First-principles data

Q: What does SCAN+rVV10 give for Mg2SiGeO6 [C2/m]?
A: The volume per atom is 8.5 Å³ per atom.

Task: estimate the DFT (r2SCAN) result for Cd6S4SeTe [P3m1] (remark: doubtful: the gap is so narrow that the bands may be inverted).
Answer: conduction-band effective mass 0.11 mₑ

Q: What does B1WC give for HfZrSnSe6 [P312] (-0.5% biaxial strain in the (0001) plane)?
A: The computed band gap E_g is 0.69 eV.

Task: estimate the hybrid DFT (HSE06) result for manganese monophosphide [Cmcm, No. 63].
Answer: DOS within ~0.2 eV of E_F 0.263 states/eV per atom and mean Fermi velocity ⟨v_F⟩ 2.105 10⁵ m/s

Q: What does MACE-MPA-0 (machine-learned potential) give for Ti2Cu2C [R-3m, No. 166]?
A: The c44 is 51.51 GPa, the Poisson's ratio ν_H in the Hill approximation is 0.343, the v_L (polycrystal) is 5.723 km/s, the speed of sound (shear waves, polycrystal) is 2.796 km/s and the θ_D from the mean sound velocity is 395.6 K.

Q: What does WC+SOC give for niobium(II) sulfide [P-6m2, No. 187] (biaxially strained by +2% in the (10-10) plane, cell otherwise fixed)?
A: The computed band gap E_g is 0.00 eV.

Q: What does DFT-PBEsol give for SrLaO4 [Cm, No. 8] (under biaxial strain of +1.5% in the (100) plane)?
A: The strain energy E_s is 1.852 meV atom⁻¹ and the direction-averaged in-plane stress σ_ip (positive for tension) is 1.195 GPa.

Q: What does DFT-PBEsol give for Hf4NiGa [I422, No. 97] (remark: doubtful: the average over energy may be far from the value at the Fermi level itself, and can even change the other way)?
A: The DOS within ~0.2 eV of E_F is 1.048 states/eV per atom.

Task: estimate the DFT (r2SCAN) result for Ba6S5Te [C2/m, No. 12] (+4.5% shear deformation between [001] and [010]).
Answer: computed minimum direct band gap 2.404 eV

Task: estimate the DFT (r2SCAN) result for InMnGaF6 [P312, No. 149] (under biaxial strain of +3% in the (0001) plane).
Answer: magnetization M 0.56 μB/atom

Q: What does MACE-MPA-0 (machine-learned potential) give for ordered Mg0.25Hg0.75O [P-43m, No. 215]?
A: The volume per atom is 16.8 Å³ per atom.

Task: estimate the DFT-PBEsol result for CsK2F3 [P-3m1, No. 164].
Answer: ε_s 7.4